Computed values

| Compound | Case | Theory | Remark | Molecular adsorption energy (negative if bound) [eV] |
|---|---|---|---|---|
| a-SiO2 slab with 4.1 surface OH per nm² | H2 adsorbed on a full inhibitor layer of ethanol (bound by EtOH + OH* → C2H5O* + H2O; 3.4 per nm²), 1.45 nm² supercell | r2SCAN+rVV10 | this method missed its lab check on layers' densities and losses; one patch of a glass that a learned potential made; the slab has a lower form | -0.10 |
| clean ruthenium (0001) surface | tricarbonyl(trimethylenemethane)ruthenium adsorbed, 1.01 nm² supercell | r2SCAN+rVV10 | the adsorbed molecule has a nearly broken bond | -4.17 |
| (0001) surface of β-Si3N4 with 6.0 OH and 6.0 NH groups per square nanometre | aniline adsorbed, 1.50 nm² supercell | rev-vdW-DF2//r2SCAN+rVV10 | not checked against measurements; the slab has a lower form | -0.70 |
| clean tungsten (110) surface | MoOF4 adsorbed on a full inhibitor layer of bis(dimethylamino)dimethylsilane (bound by SiMe2(NMe2)2 → SiC4H12N* + C2H6N*; 1.3 per nm²), 1.48 nm² supercell | optB88-vdW//r2SCAN+rVV10 | not checked against measurements | -1.46 |